First-principles data

At the r²SCAN+rVV10 level, Cs6GaBi3 (space group P21/m) shows a Cs 5p orbital occupancy per atom of 6.0, a normalized first moment of the occupied Cs 5p projected density of states about the VBM of -9.98 eV, a Ga 4s orbital occupancy per atom of 1.2, a normalized first moment of the occupied Ga 4s projected density of states about the VBM of -5.79 eV, a Ga 4p orbital occupancy per atom of 2.0 and a Bi 6s orbital occupancy per atom of 1.7.

At the DFT-r2SCAN level, Ag2CuAsO4 (space group P1) shows an As 4p orbital occupancy per atom of 1.2, a normalized first moment of the occupied As 4p projected density of states about the VBM of -6.72 eV, an O 2p orbital occupancy per atom of 5.0 and a normalized first moment of the occupied O 2p projected density of states about the VBM of -4.62 eV.

According to DFT-r2SCAN, PdLa₂CaO₆ (space group No. 14) has an O 2p orbital occupancy per atom of 4.9 and a normalized first moment of the occupied O 2p projected density of states about the VBM of -2.06 eV.

At the DFT-r2SCAN level, RbBaBiO4 (space group I4mm) shows a Bi 6p orbital occupancy per atom of 1.1, a normalized first moment of the occupied Bi 6p projected density of states about the VBM of -3.48 eV, an O 2p orbital occupancy per atom of 5.1 and a normalized first moment of the occupied O 2p projected density of states about the VBM of -1.28 eV.